First-principles data

HISS predicts that monoclinic Fe2Co3Pd4 (space group No. 12) has a calculated E_gap of 0.00 eV.
HSE predicts that TaCoSe5 (space group Cmcm) (+0.75% uniaxial strain along [100]) has a calculated E_gap of 0.00 eV.
HSE gives SnTe2 (space group P-3m1) a calculated E_gap of 0.00 eV.
GGA-PBEsol predicts that In5GaP6 (space group P3m1) (-1% biaxial strain in the (0001) plane) has a calculated E_gap of 0.48 eV.
DSH predicts that triclinic Zn4Si3GeO12 (space group No. 2) (at 7.5 GPa) has a calculated E_gap of 6.88 eV.
GW (G0W0@r²SCAN) gives tetragonal Al2Se3 (space group No. 109) a calculated E_gap of 4.16 eV. When Al2Se3 (defect wurtzite, P63mc) is measured, the band gap is 3.1 eV (300 K).
SCAN predicts that orthorhombic NbV2C (space group No. 63) has a calculated E_gap of 0.00 eV.
HSE predicts that tetragonal Rh3IrAl4 (space group No. 123) (at 10 GPa) has a calculated E_gap of 0.00 eV.
HSE gives rhombohedral La4Pb3 (space group No. 148) a calculated E_gap of 0.00 eV.
HSEsol predicts that cubic Ni2CoSi (space group No. 216) has a calculated E_gap of 0.00 eV.
LDA gives monoclinic TaTi3P4 (space group No. 5) (at 16 GPa) a calculated E_gap of 0.00 eV.
GGA-PBEsol predicts that tetragonal HfMn2Ni9 (space group No. 123) (+1.5% uniaxial strain along [100]) has a calculated E_gap of 0.00 eV.
HSE predicts that rhombohedral In3Al4As4Bi3 (space group No. 160) (at 4 GPa) has a calculated E_gap of 0.00 eV.
B1WC predicts that cubic Sr6SnO8 (space group No. 225) has a calculated E_gap of 3.93 eV.
N12-SX predicts that rhombohedral ZnGeSe3 (space group No. 148) has a calculated E_gap of 0.74 eV.
evGW0@PBEsol gives monoclinic K2BiSbO4 (space group No. 5) a calculated E_gap of 3.13 eV.
r²SCANh gives monoclinic Mg2MnCdSeTe3 (space group No. 6) (remark: not the ground state) a calculated E_gap of 2.25 eV.
HSE predicts that Lu2TaNbO8 (space group P2) has a calculated E_gap of 5.15 eV.
HSEsol predicts that tetragonal MgHgPb2P4 (space group No. 82) (on the lattice of MgHgSn2P4) has a calculated E_gap of 0.46 eV.
WC predicts that tetragonal BaAgAl6 (space group No. 123) has a calculated E_gap of 0.00 eV.
r²SCAN predicts that cubic W3Au (space group No. 223) (+1.6% uniaxial strain along [111], other dimensions held) has a calculated E_gap of 0.00 eV.
TPSSh predicts that trigonal PbMnZnF6 (space group No. 149) has a calculated E_gap of 3.52 eV.
HSE gives ZrScP4 (space group P6/mmm) a calculated E_gap of 0.00 eV.
GGA-PBEsol gives orthorhombic YZn2Al (space group No. 63) a calculated E_gap of 0.00 eV.